Computed values

We ran DFT-PBE on tetragonal Si2 Sn1 (I-4m2) and found that its heat of formation is 0.2 eV/atom.